Computed values

Ru2BaO8 in C2/m / r²SCAN / bulk over shear modulus 2.73 / longitudinal sound speed 3.28 km/s / transverse sound speed 1.63 km/s / mean sound speed 1.83 km/s / Debye temperature 214 K / minimum lattice thermal conductivity 0.56 W/(m K)
FeCa2SbO6 in P2_1/m / r2SCAN+U / bulk over shear modulus 1.88 / longitudinal sound speed 7.52 km/s / transverse sound speed 4.20 km/s / mean sound speed 4.67 km/s / Debye temperature 612 K / minimum lattice thermal conductivity 1.7 W/(m K)
RuCu3Al4 in P4/mmm / r²SCAN (remark: metallic, and in good metals electrons carry most of the heat) / bulk over shear modulus 2.47 / longitudinal sound speed 6.13 km/s / transverse sound speed 3.15 km/s / mean sound speed 3.52 km/s / Debye temperature 446 K / minimum lattice thermal conductivity 1.3 W/(m K)
Sn3O4 in P2_1/c / r2SCAN+rVV10 / bulk over shear modulus 1.22 / longitudinal sound speed 3.78 km/s / transverse sound speed 2.37 km/s / mean sound speed 2.61 km/s / Debye temperature 307 K / minimum lattice thermal conductivity 0.74 W/(m K)